Simulation summary

solid Ga2(C7H10NO)2(Me)4 (C7H10NO has SMILES [O-]N=C1CC2CCC1C2) (crystalline molecular solid, C2/c symmetry, primitive-cell Z = 2) was studied in rev-vdW-DF2, where its mass density equals 1.499 g cm⁻³ and its lattice constant along the unique axis equals 8.204 Å.

the isolated neutral Cl–Tc diatomic system (lowest electronic state found, relative to the separated-atom limit) was studied in scalar-relativistic r2SCAN (remark: not checked against measurements), where its energy relative to the separated atoms at R = 0.6 Å equals 768.1 eV, its energy relative to the separated atoms at R = 0.7 Å equals 468.7 eV and its energy relative to the separated atoms at R = 0.8 Å equals 291.4 eV.

The etch step (*O)SiF3 + HF(g) + H2O(g) → *OH + H2O(g) + SiF4(g) (HF breaking the last Si-O back bond, with H2O as the proton's relay; once the site has reacted with 2 HF) on a-SiO2 with 4.1 OH/nm² (Si site with initial d(Si–F) = 1.57, 1.57, 1.57 Å and d(Si–O) = 1.59 Å, 1.45 nm² supercell) was studied in rev-vdW-DF2//r2SCAN+rVV10 (remark: r2SCAN+rVV10 missed its lab check on barriers; one patch of a glass that a learned potential made; one site of one small amorphous model; the surface is metastable, as it has a lower form), where its ΔE‡ relative to the adsorbed state equals 0.60 eV, its energy of the TS referenced to the separated reactants equals -0.85 eV, its reverse reaction barrier with an intermediate as the initial state equals 0.16 eV and its max_(i<j) (Ej − Ei) along the reaction path, including desorption equals 1.34 eV.

an O vacancy near the interface of amorphous Al2O3 on amorphous InGa3Zn2O8 (2.6 Å into the amorphous InGa3Zn2O8 from interface 1, at a site bonded to 1 Ga + 2 Zn, Fermi level at the VBM of amorphous InGa3Zn2O8, against O2 molecules) was studied in r2SCAN (remark: one site in one model; not checked against measurements), where its formation energy of the +1 charge state equals 2.25 eV and its formation energy of the 0 charge state equals 3.45 eV.

A Ga atom (bonded to 5 O at 1.87 to 2.00 Å) in amorphous In-Ga-Zn oxide (In:Ga:Zn = 4:2:3) (defect-free, quenched sample 1) was studied in r2SCAN (remark: such values missed their lab check; a learned potential made the glass), where its C_Q(⁷¹Ga) equals 13.1 MHz and its quadrupolar asymmetry equals 0.42.

A Cl atom (bonded to 3 Mo of the surface; one of 4 alike) of reacted SnCl4 (split into Sn (on Mo) and 4 × Cl (on Mo)) on clean Mo(110) surface (adsorbate coverage of 0.89 per nm²) was studied in PBEsol ΔSCF on r2SCAN+rVV10 geometries (remark: not checked against measurements; other products may be lower), where its Cl 2p3/2 core-level shift (CLS) from Cl bound to Sn in gas-phase SnCl4 after conversion to the vacuum scale by adding the adsorbate-free surface's work function equals -2.09 eV.

Re_Hf in monoclinic HfO2 (spin-polarized, total moment 3 μB at charge state 0 and 2 μB at charge state -1) was studied in HSE06 (remark: such barriers missed their lab check, and real ones can be far lower), where its classical activation energy for electron capture at charge 0, from the CC diagram equals 0.02 eV and its electron capture barrier from Marcus theory (initial charge state 0) equals 0.02 eV.

Within transition-state theory on HSE06-D3(BJ)//r2SCAN+rVV10, the reaction Cl* + H* → HCl(g) (recombinative desorption) at neighbouring atoms of two dimers in one row (Si-Cl and Si-H) on otherwise clean Ge(001)-(2×1) with a Si top layer (lateral cell area of 2.56 nm²) (remark: r2SCAN+rVV10 missed its lab check on barriers; a state with two lone dangling bonds may have a lower, spin-polarized form; the products lie above the transition state; the saddle may be that of another motion) is found to have a base-10 logarithm of the barrier-crossing rate constant in s⁻¹ at 300 °C of -6.3, a base-10 logarithm of the barrier-crossing rate constant in s⁻¹ at 400 °C of -3.3 and a base-10 logarithm of the barrier-crossing rate constant in s⁻¹ at 500 °C of -1.0.

Within RPBE on r2SCAN geometries, rhodium in place of an tantalum atom in amorphous Ru50Ta50 (averaged over sites) (remark: not checked against measurements; a learned potential made the glass; only 2 sites gave a value; sites were chosen for an easy hop of the host's atom) is found to have an attractive interaction energy with a neighbouring Ta vacancy (negative if repulsive) of -0.04 eV and a vacancy exchange barrier with a neighboring Ta vacancy of 1.27 eV.

AlN in the wurtzite structure with 4.17% of its cations and 4.17% of its nitrogen atoms removed to form compensating vacancies (Al46N46 periodic cell, no epitaxial constraint, relaxed lattice) was studied in r2SCAN, where its static dielectric constant in the c-plane, strain-clamped equals 7.61 and its static relative permittivity εr along c at constant strain equals 9.95.

distorted cubic TaN(100), bare, with adsorbed CHF3 (adsorbed without dissociation, 0.65/nm²) was studied in rev-vdW-DF2 (remark: the thin slab distorts; the surface is metastable, as it has a lower form), where its minimum F-Ta distance between adsorbate F and surface Ta equals 2.54 Å.

Within r2SCAN-D4//ωB97X-D3(BJ), the gas-phase dissociation Ru(C4H6)(CO) → Ru(CO) + 1,3-C4H6 (ligand: butadiene) (remark: not checked against measurements) is found to have a bond strength (BDE, 0 K) of 2.68 eV.

an O vacancy near the interface of amorphous La2O3 on amorphous SiO2 (1.8 Å into the amorphous La2O3 from interface 1, total charge +2, reaction: H in the O vacancy + H on a nearby anion → the vacancy + H2) was studied in HSE06 + transition-state theory with a kT/h prefactor (remark: one path at one site in one model; an end point may not be fully relaxed; may include a change elsewhere in the stack; not checked against measurements), where its common logarithm of the forward rate coefficient in s⁻¹, with zero-point correction, at 125 °C equals 5.4 and its common logarithm of the forward rate coefficient in s⁻¹, with zero-point correction, at 400 °C equals 8.7.

a 2-atom Ru cluster on β-Si3N4(0001) with 6.0 Si-H and 6.0 NH per nm² (lowest-energy configuration found, surface reaction allowed) was studied in r2SCAN+rVV10 (remark: it reacts with the surface, and a lower structure may well be missing), where its r_min(Ru-Ru) within the cluster equals 2.24 Å, its nearest-neighbour distance to surface H equals 1.62 Å, its Q_Bader of the cluster equals -0.01 e, its μ_spin(cluster), Hirshfeld equals 1.9 μB and its energy to detach the cluster from the support with its shape held frozen (positive if bound) equals 4.40 eV.

the gas-phase dissociative ionization e⁻ + Zr(NMe2)(OH)3 → Zr(OH)3⁺ + NMe2 + 2 e⁻ was studied in ωB97M-V//ωB97X-D3(BJ) (remark: not checked against measurements), where its thermochemical reaction threshold ΔE(0 K) equals 9.97 eV.

The reaction [C4H9S]* + HfCl4 → Cl* + [C4H9S]HfCl3 at a full inhibitor layer of butanethiol (bound by BuSH + OH* → C4H9S* + H2O; 3.1 per nm²) on a-Ta2O5 (4.7 OH/nm²) (slab cell with a surface area of 1.27 nm²) was studied in HSE06-D3(BJ)//r2SCAN+rVV10 (remark: not checked against measurements; one patch of a glass that a learned potential made; the slab has a lower form), where its overall energy change of reaction from isolated reactants to isolated products equals 0.88 eV.

Within optB88-vdW//r2SCAN+rVV10, the reaction Ru(cymene)(chd) → Ru(cymene)* + chd* (Ru(cymene)(chd) = (1,3-cyclohexadiene)(p-cymene)ruthenium) at a full inhibitor layer of acetylacetone (enol) (bound by Hacac → C5H7O2* + ½ H2; 2.5 per nm²) on clean Ru(0001) surface (slab cell with a surface area of 1.57 nm²) (remark: not checked against measurements; from a constrained structure, not a true saddle; its electronic state is in doubt; the inhibitors move aside, over an unknown barrier) is found to have a transition-state energy referenced to the reactants at infinite separation of 2.51 eV, a ΔE‡ (from the adsorbed state) of 3.74 eV and a ΔETS = ETS(with inhibitor) − ETS(without inhibitor), best site on each surface of 4.57 eV.

the gas-phase reaction In(NEt2) → InH + EtN=CHMe was studied in ωB97M(2)//PBE0-D3(BJ) (remark: not checked against measurements), where its heat of reaction at 298 K (ΔH, negative if exothermic) equals 133.5 kJ mol⁻¹.

the isolated neutral S–Sb diatomic system (classical trajectories on the repulsive branch of the lowest potential curve found, at the stated c.m. energy) was studied in scalar-relativistic MP2 (remark: not checked against measurements), where its cross section for momentum transfer at an energy of 100 eV equals 4.32 Å², its cross section for momentum transfer at an energy of 300 eV equals 2.56 Å² and its cross section for momentum transfer at an energy of 1000 eV equals 1.33 Å².

Within r2SCAN+rVV10, polar orthorhombic (Pca21) ZrO2 with Mg on 3.12% of the cation sites and compensating vacancies on 1.56% of the O sites ((001) film at 0% biaxial strain, one quasi-random Zr31MgO63 cell, single domain, axis 1 the long one and 3 along the polarization as counted from fluorite) (remark: not checked against measurements) is found to have an elastic stiffness constant C44 of 81 GPa, an elastic stiffness constant C55 of 80 GPa and an elastic stiffness constant C66 of 115 GPa.

cleavage of iodine from surface-bound SiI2CH3, with SiICH3 and I both staying adsorbed, on tetragonal MoSi2(112) terminated by silicon was studied in RPBE//rev-vdW-DF2, where its forward activation barrier from the adsorbed reactant equals 0.39 eV.

Within HSE06 on r2SCAN geometries, an O atom (bonded to 3 Ga; 3.50 Å from the defect) at an O vacancy holding two H (charge 0; as two H on metals; the missing O was bonded to 4 Ga; nearest metals Ga at 1.8 Å, Ga at 2.1 Å, Ga at 2.2 Å, Ga at 2.3 Å and Ga at 3.2 Å) in amorphous Ga2O3 (remark: such values missed their lab check; a learned potential made the glass) is found to have an oxygen-17 quadrupolar coupling C_Q of 3.80 MHz.

gaseous PtBr(CO)2 (name: bromodicarbonylplatinum) was studied in ωB97X-D3(BJ), where its zero-point energy equals 0.440 eV, its lowest harmonic vibrational frequency equals 40 cm-1 and its highest harmonic frequency equals 2214 cm-1.

Within ωB97X-D3(BJ), gaseous SiCl(NMe2)⁻ (doublet, anion of: chloro(dimethylamido)silicon) is found to have a Hirshfeld partial charge on silicon of -0.23 e, a Hirshfeld partial charge on chlorine of -0.40 e, a partial charge of the N(CH₃)₂ ligand by Hirshfeld partitioning of -0.38 e, a Hirshfeld spin population on the Si atom of 0.79, a Hirshfeld spin population on the Cl atom of 0.07 and a dimethylamido ligand spin population from Hirshfeld analysis of 0.14.